## amorphous In-Ga-O with In:Ga = 3:1, In atom (bonded to 6 O; 3.95 Å from the defect) at an O vacancy (charge +2; the missing O was bonded to 2 In and 2 Ga; nearest metals Ga at 2.0 Å, Ga at 2.1 Å, In at 2.6 Å, In at 2.7 Å and In at 3.6 Å)
r²SCAN results
remark: such values missed their lab check, which had only other elements; a learned potential made the glass
indium-115 quadrupolar coupling C_Q: 213 MHz
asymmetry parameter η of the electric field gradient tensor: 0.79

## metathesis reaction NiCl2 + GeH4 → NiHCl + GeH3Cl in the gas phase
ωB97M-V//ωB97X-D3(BJ) results
Eckart κ(T) for the highest transition state at T = 100 °C: 1
Eckart κ(T) for the highest transition state at T = 200 °C: 1
Eckart κ(T) for the highest transition state at T = 300 °C: 1
Eckart κ(T) for the highest transition state at T = 400 °C: 1

## ZrO2 (polar orthorhombic Pca2₁) doped with Zn on 3.12% of the cation sublattice and charge-balanced by vacancies on 1.56% of O sites, (001) epitaxial film, biaxial strain of +2%, alloy modelled by one Zr31ZnO63 SQS, spatially uniform switching by oxygen transit through the metal planes, via Pbcm
r²SCAN results
remark: not checked against measurements
energy barrier to polarisation reversal, ΔE_b: 152.0 meV per formula unit
energy of the polarization-reversed state with respect to the starting state, for a fixed dopant arrangement: 0.1 meV per formula unit
spontaneous polarisation along c, taken as half the switched charge: 71.8 μC cm⁻²

## sphalerite-type GaN with Li and Ta occupying 4.17% and 4.17% of the cation sublattice, respectively, zero external stress, random alloy modelled by one Ga44Li2Ta2N48 SQS
PBEsol results
remark: not checked against measurements
energy above the wurtzite phase: 41.8 meV per formula unit

## amorphous In-Ga-O with In:Ga = 2:1, O atom (neighbours Ga at 1.89 Å (which has 5 O), Ga at 1.90 Å (4 O), In at 2.18 Å (5 O)), defect-free, melt-quenched sample 1, broadened by 1 eV, energy scale aligned to the experimental peak of ZnO
r²SCAN with a full core hole results
remark: not checked against measurements; a learned potential made the glass
oxygen K-edge photoabsorption cross section at peak 1 of 3: 1.04 Mb
O K-edge absorption cross section at the 2nd of 3 peaks: 1.06 Mb
photoabsorption cross-section σ at the 3rd of 3 O K-edge peaks: 0.39 Mb

## Nb_3/CH3–Si(111) (one CH3 on each top-layer Si atom), unreacted with the surface
PBEsol results
remark: the same calculation in r2SCAN+rVV10 missed its lab check; rests on an intact structure that is metastable against reacting with the surface
energy change on going from the flat-lying to the heaped or upright form: 0.11 eV

## cubic ordered Mg0.75Cd0.25Te (P-43m, #215), Ni_Cd, chemically ordered alloy
HSE06 results
remark: this method missed its lab check on levels
zero-phonon line for hole capture in charge state -1: 1.66 eV
structural relaxation energy after a defect of charge -1 captures a hole: 0.20 eV
mean energy of the phonons coupled to hole capture by a centre of charge -1: 30 meV
lower bound to the Huang-Rhys S factor for hole capture at a centre in charge state -1: 6.5
classical activation energy for non-radiative capture of a hole by the defect with charge -1: 2.72 eV
PL peak position for radiative hole capture by the -1 charge state: 1.46 eV

## beta-gallium oxide (C2/m, #12), C_O-Si_Ga pair, defect charge -1, pair on 4-fold O and 4-fold Ga sites, point group Cs
PBEsol at r²SCAN's lattice results
average distance between the defect Si atom and 3 neighboring O atoms: 1.698 angstrom
C–Si bond length at the defect: 1.772 angstrom

## germanium-I, Cu_Ge, at the measured lattice, charge 0, spin 1/2, about Cs symmetry, nucleus: Ge with 4 Ge at 2.45 to 2.48 Å, 3.95 Å from the atom with the most spin, mean of 2 alike
r²SCAN on HSE06 geometries results
remark: probably depends on the cell's size; sensitive to the k-mesh
atomic spin population (Voronoi partitioning): 0.015 electrons

## interstitial O atom in the vicinity of the a-HfO2/a-InGaZnO4 interface, 6.1 Å into the amorphous InGaZnO4 from interface 1, bonded to 1 In + 1 O + 1 Zn at charge 0, bonded to 3 Ga + 1 In at charge -2
r²SCAN results
remark: one site in one model; the same calculation in HSE06 missed its lab check
effective correlation energy U for defect charge q = -1: -1.26 eV

## beta-silicon nitride (P63/m, #176), Hf_Si-O_N pair, charge 0, spin 1/2, on the N site with 3 Si at a mean 1.73 Å, about Cs symmetry, nucleus: Si with 1 O at 1.70 Å and 3 N at 1.70 to 1.71 Å, 3.29 Å from the atom with the most spin
DD-PBE0 on HSE06 geometries results
remark: this charge is never the stable one; the isotropic part lacks core polarization
²⁹Si isotropic hyperfine coupling constant: -10.6 MHz
²⁹Si anisotropic hyperfine parameter b (with A∥ = a + 2b): -0.92 MHz

## diamond (Fd-3m) with 0.781% of the C atoms replaced by Sn (1.4×10²¹ cm⁻³), periodically repeated neutral dopants, lattice constants fixed at the undoped r2SCAN values
r²SCAN results
remark: not checked against measurements
theoretical band gap change due to dopant-induced lattice strain alone: -0.056 eV